Relaxed structures from a DFT study of the etch step SF6(g) → 3 F (each on 1 Hf) + SF3 (near the surface, with no covalent bond to it), where the SF3 is held as a cation (SF6 breaking its S-F bond) on bare monoclinic HfO2(-111)

They can include metastable forms and reference structures, such as a clean host or a free molecule. Learned potentials proposed many of the starting structures, and made any amorphous part.

A slab (F6Hf36O72S), relaxed in r2SCAN+rVV10 with the first 36 atoms held:
115
Lattice="11.8704 0 0 -4.9449 11.0328 0 0 0 25" pbc="T T F"
O 7.925 3.174 6
O 2.319 6.852 6
O -3.286 10.529 6
O 10.59 0.415 6.448
O 4.985 4.093 6.448
O -0.62 7.771 6.448
O 4.385 0.5 6.553
O -1.22 4.177 6.553
O 5.045 7.855 6.553
O 8.164 0.628 6.949
Hf 9.442 2.306 6.904
O 2.559 4.306 6.949
Hf 3.837 5.984 6.904
O -3.046 7.983 6.949
Hf -1.768 9.662 6.904
O 1.771 1.988 7.136
O 8.036 5.665 7.136
O 2.431 9.343 7.136
Hf 3.791 2.556 7.16
Hf -1.815 6.234 7.16
Hf 4.451 9.911 7.16
Hf 6.25 0.095 7.445
Hf 0.579 0.316 7.425
Hf 0.645 3.773 7.445
Hf 6.844 3.994 7.425
Hf 6.91 7.45 7.445
Hf 1.239 7.671 7.425
O 5.826 2.099 7.943
O 0.221 5.776 7.943
O 6.486 9.454 7.943
O -0.571 2.208 8.154
O 5.695 5.886 8.154
O 0.089 9.564 8.154
O 8.513 3.061 8.492
O 2.908 6.738 8.492
O -2.697 10.416 8.492
O 3.73 2.862 9.129
O -1.87 6.572 9.126
O 4.395 10.243 9.132
O 6.633 0.174 9.511
O 1.03 3.857 9.493
O 7.296 7.541 9.499
O 0.225 0.26 9.731
O 6.488 3.935 9.727
O 0.89 7.635 9.739
Hf 5.491 2.024 10.033
Hf -0.122 5.706 10.027
Hf 6.147 9.38 10.034
O -1.391 4.11 10.194
O 4.88 7.783 10.202
O 4.226 0.423 10.269
Hf -0.283 2.241 10.27
Hf 5.983 5.913 10.27
Hf 0.36 9.608 10.351
Hf 8.539 3.538 10.501
O 4.032 5.348 10.543
Hf 2.936 7.196 10.466
Hf -2.676 10.887 10.504
O 9.646 1.67 10.567
O -1.577 9.031 10.575
Hf 8.382 0.094 10.739
Hf 2.763 3.758 10.731
Hf -2.842 7.43 10.741
O 1.761 1.83 11.04
O 8.026 5.506 11.021
O 2.443 9.183 11.053
O 7.221 1.915 11.285
O 1.613 5.612 11.261
O -3.982 9.286 11.289
O 4.533 2.922 11.623
O -1.086 6.574 11.627
O 5.178 10.244 11.64
O -0.27 2.729 12.269
O 5.986 6.353 12.283
O 0.415 9.953 12.414
O 8.808 3.557 12.617
O 3.207 7.246 12.585
O -2.368 10.932 12.664
O 2.415 3.712 12.788
O -3.23 7.315 12.801
O 3.076 11.012 12.828
Hf 2.152 9.036 13.196
Hf 1.377 1.802 13.336
Hf 7.589 1.975 13.345
Hf 7.685 5.439 13.344
Hf 1.996 5.676 13.328
Hf -3.588 9.327 13.342
O 0.22 0.104 13.587
Hf 4.474 3.265 13.586
Hf -1.136 6.886 13.598
Hf 5.138 10.579 13.612
O 6.495 3.763 13.663
O 0.916 7.472 13.709
O 5.673 1.428 13.841
O 0.1 5.132 13.802
Hf -1.209 3.472 13.865
Hf 5.1 7.132 13.879
O 6.377 8.819 13.857
Hf -0.714 10.922 13.997
O -1.688 8.83 14.059
O 9.481 1.59 14.19
O 3.248 1.805 14.22
O 3.869 5.293 14.206
O 3.952 9.002 14.24
O -2.333 5.347 14.316
O 0.304 2.6 14.765
O 6.608 6.264 14.772
O 1.138 9.957 14.964
F -1.575 10.754 15.717
F 2.917 10.881 16.071
F 2.388 8.688 16.4
S 1.573 10.063 16.469
F 5.769 0.421 16.663
F 0.305 9.278 16.987
F 2.057 10.186 17.983
